solid Y(hmds)(C5Me5)2, molecular crystal, space group P-3, 6 formula units per primitive cell, hypothetical packing copied from the La analogue by rev-vdW-DF2 => ρ_calc 1.259 g/cm^3, lattice constant a 17.393 Å, lattice constant c 15.699 Å
aqueous Hf(OH)3-OHf(OH)3 + H3PO4 reaction (Hf–O cleavage, HfO2 cluster model), 2 further explicit waters, etchant at 1 mol/L, a path on which the metal first binds the new group by LC-ωPBE-D3(BJ)/SMD//B3LYP-D4 (remark: this method missed its lab check; in ωB97M-V/SMD it lies below a neighboring minimum, so is no barrier from that side; includes the metal's uptake of water; the metal may hold too few waters; forms with a further bridge, which can be much lower, were left out) => ΔG of TS2 vs. separated reactants (H transfer, 25 °C) -88.0 kJ/mol, free energy ΔG at 25 °C of transition state 4 (formation of the Hf-O bond) relative to the free reactants -138.7 kJ/mol
clean monoclinic ZrO2(-111), ordered monolayer of the sulfonic acid C6H6O3S (R-SO3H → RSO3* + H*, R = phenyl, H* on a surface anion), 2.25 molecules per nm², 1 per cell by r2SCAN+rVV10 on rev-vdW-DF2 geometries (remark: not checked against measurements) => SAM formation energy per molecule vs the unfunctionalized surface and gas-phase precursor (negative if exothermic) -3.66 eV
hydroxylated monoclinic HfO2(-111), with 2.3 terminal OH, 2.3 bridging OH and 2.3 H2O per nm², Sn atom (in C8H25N4Sn; bonded to 4 N, and to 2 O of the surface) of reacted Sn(NMe2)4 (turned into C8H25N4Sn (with H from the slab, on Hf and O)), coverage 0.76 per nm² by HSE06 ΔSCF on r2SCAN+rVV10 geometries (remark: not checked against measurements; other products may be lower) => core-level shift ΔEB of Sn 3d5/2 referenced to Sn bonded to 4 N in isolated TDMASn molecules -0.16 eV
the reaction SiCl4* → SiCl3* + Cl* on Ni/Si-terminated NiSi(111) precovered with 0.6 iPr-dad per nm², 1.54 nm² cell, iPr-dad: 1,4-diisopropyl-1,4-diazabutadiene by harmonic transition-state theory on RPBE//rev-vdW-DF2 (remark: the saddle is mainly another motion than the bond's breaking; may be too fast, as any rise to the separated fragments isn't counted) => common logarithm of the reaction probability per surface collision from the gas phase at 300 °C, layer blocking not included -11.9
an O vacancy near the interface of SiO2 on the polar faces of Al0.25Ga0.75N, 1.1 Å into the amorphous SiO2 from interface 2, the N face, (000-1), of Al0.25Ga0.75N against SiO2, total charge 0, reaction: Si-Si + a free H atom → Si• + H-Si, or a bridge of H by r2SCAN (remark: one path at one site in one model; not checked against measurements) => reactant-state energy relative to the neutral site and a H atom in vacuum -0.03 eV, saddle-point energy relative to the neutral site and a free H atom 0.36 eV, E_final (ref. neutral site + isolated H atom) -1.27 eV
AlNi (#221), under a constant hydrostatic tension of 2 GPa, in tension along [100], other stresses relaxed, stress and strain counted from the hydrostatic state by r2SCAN => H(ε = 30%) − H(ε = 0) in tension 177.7 meV per atom, H(ε = 32.5%) − H(ε = 0) in tension 209.1 meV per atom, H(ε = 35%) − H(ε = 0) in tension 245.3 meV per atom, H(ε = 37.5%) − H(ε = 0) in tension 286.1 meV per atom
H-passivated diamond(111) surface, with every outermost C atom capped by one H, ordered monolayer of the alkyne C20H38 (C-H* + R-C≡CH → C-CH=CHR*, R = octadecyl), 3.65 molecules per nm², 1 per cell by rev-vdW-DF2 (remark: this kind of calculation missed its lab check) => monolayer height, measured from the uncoated surface's highest atom to the molecules' highest atom with H omitted 17.4 Å
ZB InP, Cr_In defect, net spin 3 μB at charge 0 and 4 μB at charge -1 by HSE06 + one-dimensional multiphonon theory (remark: from an extrapolated curve; other routes probably dominate; such values missed their lab check badly, and real capture can be far faster) => electron trapping cross-section at 300 K, direct multiphonon mechanism, trap charge 0 before capture 5.1e-22 cm², electron trapping cross-section at 150 K, direct multiphonon mechanism, trap charge 0 before capture 3.6e-23 cm², electron trapping cross-section at 450 K, direct multiphonon mechanism, trap charge 0 before capture 2e-21 cm², direct multiphonon rate coefficient for electron capture at T = 300 K into the defect with initial charge q = 0 2.1e-14 cm³/s, local Arrhenius activation energy of the electron-capture cross-section σn at about 300 K, trap charge 0 before capture 0.10 eV, σp(T = 300 K) for direct multiphonon capture of a hole at a defect of charge -1 1.3e-19 cm²
Si(100)-(2×1), with one Br on each dimer atom, etch step (*Si)2(*SiBr)SiBr + H2O(g) → (*Si)2(*SiBr)Si(OH) + HBr(g) (H2O replacing Br), 1.18 nm² cell by HSE06-D3(BJ)//r2SCAN+rVV10 (remark: r2SCAN+rVV10 missed its lab check on barriers; a higher saddle may lie on the way; the saddle covers only a later part of the step; the saddle may be that of another motion) => Ea (from the adsorbed state) 0.87 eV, ΔETS vs. isolated reactants 0.62 eV, effective activation energy Ea,eff (largest rise from any state to any subsequent state, desorption included) 0.87 eV
hydroxylated α-Al2O3(0001) (5.1 terminal OH/nm², 5.1 bridging OH/nm²), surface Al atom (bonded to 4 O, and to N of the adsorbate; 1.6 Å below the adsorbate-free surface's top heavy atom) beside intact adsorbed aniline, coverage 0.73 per nm² by PBEsol ΔSCF on r2SCAN+rVV10 geometries (remark: its calibration, in a metal, may not carry over; at best metastable, as a reacted form is lower; a bond of the surface opens) => Al 2p3/2 BE (vs. E_vac of the adsorbate-free surface, one-point calibration to experiment) 80.02 eV
C interstitial near the Al2O3/4H-SiC(0001) interface, 0.7 Å into the amorphous Al2O3 from interface 1, the Si face, (0001), of 4H-SiC against Al2O3, bonded to 1 C + 3 Si at charge +2, bonded to 4 Si at charge -2 by HSE06 (remark: one site in one model; a metastable level; includes a wider rearrangement of the stack; the defect moves or rebonds away from this site; its depth differs with its charge; this method missed its lab check) => defect level (+1/0) above EV of 4H-SiC 1.09 eV, +1/0 transition level below the CBM of 4H-SiC 2.04 eV, thermodynamic charge-state transition energy (+1/0) measured from the valence band top of amorphous Al2O3 2.68 eV, trap level (+1/0) below EC of a-Al2O3 2.76 eV
wurtzite AlN, Ti_Al-H_i associate, net spin 0 μB at charge 0 and 1 μB at charge -1 by DD-r2SCAN => (−/0) CTL above the VBM 4.54 eV, (−/0) CTL below the CBM 2.11 eV
bare CoSi2(111), ending in a Si-Co-Si trilayer, surface Co atom (bonded to 7 Si, and to Hf of the adsorbate; 0.6 Å below the adsorbate-free surface's top heavy atom; one of 3 alike) beside reacted HfI4 (split into HfI3 (on Co and Si) and I (on Co and Si)), coverage 0.91 per nm² by PBEsol ΔSCF on r2SCAN+rVV10 geometries (remark: its lab check passed, but had no case like this; other products may be lower) => cobalt 2p3/2 core-electron binding energy shift (ΔCEBE) from the same level in the substrate -0.10 eV
amorphous indium gallium zinc oxide with an atomic ratio of In:Ga:Zn = 1:4:1, Ga atom (bonded to 4 O; 3.77 Å from the defect) at an O vacancy (charge 0; the missing O was bonded to 1 Ga and 2 Zn; nearest metals Zn at 1.5 Å, Ga at 1.7 Å, Zn at 1.9 Å, Ga at 3.2 Å and In at 3.6 Å) by r2SCAN (remark: not checked against measurements; a learned potential made the glass; includes a lasting rearrangement of the glass; with the core hole its sign may differ) => ΔEB(Ga 1s, initial state) with respect to the pristine-film Ga average 0.24 eV, initial-state Ga 1s core-level shift (CLS) from the same atom's binding energy in the pristine structure 0.35 eV
4H-SiC, Cl_C-Ga_Si associate, 4H polytype, charge +1, spin 1/2, on the hexagonal site of C and the hexagonal site of Si, about Cs symmetry by r2SCAN on HSE06 geometries => total spin population on the C atoms 0.28 electrons, total spin population on the Cl atoms 0.02 electrons, total spin population on the Ga atoms 0.00 electrons, total spin population on the Si atoms 0.69 electrons
Al8SbAs7 (F-43m), interstitial Mo, an ordered alloy by DD-RSH-CAM (remark: a lower state may be missing; this method missed its lab check on levels) => zero-phonon line for hole capture in charge state 0 1.02 eV, Franck–Condon relaxation energy on hole trapping by the 0 charge state 0.20 eV, average phonon energy ⟨ħω⟩ for hole trapping at a defect of charge 0 35 meV, lower limit of the Huang-Rhys parameter for hole capture at q = 0 5.8, classical energy barrier for hole capture by multiphonon emission at charge 0 0.83 eV, emission peak energy for radiative hole capture in charge state 0 0.82 eV
NH2 adsorbed on the Mo(321) surface precovered with 1.2 × 10^14 C6H6/cm², 1.67 nm² cell by rev-vdW-DF2 => shortest adsorbate-to-substrate N–Mo bond distance 2.16 Å, longest N–H bond in the adsorbed species 1.03 Å
β-Si3N4(0001) surface terminated with 6.0 NH2 and 6.0 NH per nm², band of the bend of CH bonded to two C and Ru (mixed with the wag of CH2 bonded to two C; the 3rd highest in wavenumber of 7 such; 2 modes per cell) at the reacting site after the step Ru(chd)(CO)3 → Ru(chd)(CO)2* + CO (chd = 1,3-cyclohexadiene), 1.5 nm² cell by PBEsol (remark: such values missed their lab check in r2SCAN+rVV10; the product may have lower forms) => intensity-weighted ⟨ν̃_harm⟩ 1106 cm^-1
rhombohedral BaTiO3 (R3m), Se on O's site, in the growth that favours it most, with chemical potentials relative to the elements of -0.09 eV for Se and -2.23 eV for O by r2SCAN with HSE06 band edges (remark: not checked against measurements) => energy of formation for net charge +4 with the electron chemical potential at the VBM -2.14 eV, energy of formation for net charge +3 with the electron chemical potential at the VBM -0.55 eV, energy of formation for net charge +2 with the electron chemical potential at the VBM 0.43 eV, energy of formation for net charge +1 with the electron chemical potential at the VBM 2.15 eV, energy of formation for net charge 0 with the electron chemical potential at the VBM 3.58 eV, formation energy (EF = Eg/2) 3.58 eV
Pd_4 adsorbed on TMS-functionalized α-cristobalite SiO2(101) (2.4 O-TMS and 2.4 OH groups per nm²), lowest form found, unreacted with the surface by HSE06+D3(BJ)//r2SCAN+rVV10 (remark: the same calculation in r2SCAN+rVV10 missed its lab check; may include a change of the surface itself; an atom lies within the surface; rests on an intact structure that is metastable against reacting with the surface) => energy gain per atom on clustering of isolated adatoms (positive if clustering is favorable) 0.46 eV, splitting energy into 2-atom + 2-atom adsorbed clusters 1.36 eV
single Br atom on free-standing monolayer hexagonal BN with a one-ring nanopore of six missing atoms, rimmed by 6 atoms each with one H by r2SCAN+rVV10 (remark: barely checked against measurements) => adsorption energy E_ads at the most favourable site (referenced to the free atom, positive means bound) 0.61 eV, E_ads(½ Br2) at the deepest site 0.54 eV, deepest-site energy with respect to the adsorbed atom on the undefected layer -0.09 eV
amorphous In2O3, O atom (neighbours In at 2.07 Å (which has 5 O), In at 2.14 Å (5 O), In at 2.16 Å (6 O)), defect-free, quenched sample 7, 1 eV broadening, energy scale calibrated to ZnO's measured peak by r2SCAN with half a core hole (remark: such values missed their lab check; a learned potential made the glass) => onset energy of the oxygen K-edge NEXAFS spectrum at the 0.25 Mb level 531.17 eV, centroid energy of the O K-edge absorption spectrum between 528 and 548 eV 538.16 eV, photon energy of the 1st of 2 absorption maxima at the oxygen K edge 533.6 eV, absorption peak position E_peak at the O K edge (peak 2 of 2) 543.0 eV
Br-covered Ru(10-10) at a coverage of 1.1 Br atoms/nm², starting from the clean surface, reaction Br(g) → Br(surface), 0.92 nm² cell by rev-vdW-DF2//r2SCAN+rVV10 (remark: r2SCAN+rVV10 missed its lab check; r2SCAN+rVV10's magnetism here may be an artefact) => coverage-averaged reaction energy, 0 → this coverage -3.74 eV
cubic dysprosium oxide, nickel at the dysprosium position, on the 8a site with 6 O neighbours at a mean 2.28 Å by r2SCAN => nearest-neighbour Ni–O distance, charge state -3 1.86 Å, magnitude of the Ni displacement from its lattice site for defect charge -3 1.40 Å
gaseous TeMePh, name: methyl(phenyl)tellurium by G0W0@ωB97X-D3(BJ)//ωB97X-D3(BJ) (remark: not checked against measurements) => ionization energy of occupied level 20, counted from the highest, degenerate levels grouped 23.6 eV, ionization energy of occupied level 21, counted from the highest, degenerate levels grouped 26.3 eV
wurtzite Zn0.67Mg0.33O doped with 4.17% Ca on the cation sites, stress-free, one quasi-random Zn30Mg16Ca2O48 cell, uniform polarization reversal through the layered hexagonal structure by r2SCAN (remark: not checked against measurements) => ferroelectric switching barrier 54.7 meV per formula unit, ΔE between final and initial polarization states, E_final − E_initial, with dopants kept on their original sites 0.4 meV per formula unit, spontaneous polarisation along c, taken as half the switched charge 79.8 μC cm⁻²
ordered Hf0.5Zr0.5O2 (#7), Al_Zr-Ga_Hf associate, polar orthorhombic phase, Hf and Zr in alternate (001) planes, charge -2 by r2SCAN => q_Bader(O) for one atom 2.9 Å from the defect center (higher of 2 distinct values at this distance) -1.28 e, Bader charge on a single O atom at 3.0 Å from the defect centre -1.33 e, Bader charge on a single Zr atom at 3.0 Å from the defect centre 2.66 e, Bader charge on a single O atom at 3.1 Å from the defect centre -1.33 e, Bader charge on a single O atom at 3.2 Å from the defect centre -1.43 e, Bader charge on a single O atom at 3.6 Å from the defect centre -1.40 e
Al(iPr-amd)Cl2 adsorbed on Al-terminated Ni2Al3(10-11), iPr-amd: N,N'-diisopropylacetamidinate by r2SCAN+rVV10//rev-vdW-DF2 (remark: the same calculation in rev-vdW-DF2 missed its lab check on binding energies; some starts fell apart, so it may be short-lived) => harmonic-oscillator adsorption free energy at 10 Pa, 200 °C -0.17 eV, harmonic-oscillator adsorption free energy at 10 Pa, 300 °C 0.17 eV, harmonic-oscillator adsorption free energy at 10 Pa, 400 °C 0.52 eV
Ir(acac)(CO)2 on Ir(211) pre-covered with 2.2 Si atoms per nm², 1.82 nm² cell, acac: acetylacetonate by r2SCAN+rVV10//rev-vdW-DF2 (remark: the same calculation in rev-vdW-DF2 missed its lab check on clean surfaces) => ΔE_ads (negative for stable adsorption) -4.03 eV
beta-Ga2O3 (#12), N_O-Ti_Ga associate, charge 0, at a 3-fold site of O and a 6-fold site of Ga, Cs symmetry, local vibrational mode: the only one, mainly a stretch of Ti-N by r2SCAN => proportion of the vibrational mode's kinetic energy localised on the nitrogen of the defect 0.81, kinetic energy fraction of the mode localized on a Ti neighbor at 1.79 Å from the defect N 0.09
atomic Cl on the Si-terminated TaSi2(10-12) surface, 1.0 Cl atoms/nm², most stable site by RPBE on rescaled rev-vdW-DF2 geometries (remark: the same calculation in rev-vdW-DF2 missed its lab check on pure metals; a host atom moved far off its site) => E_ads (Cl, ref. HCl − ½ H2 gas), negative if exothermic -0.79 eV